DFT results

crystal, symmetry, functional, volume [Å³/atom]
In4PAsBiSb, Pm, PET-OMAD-S (machine-learned potential), 31.2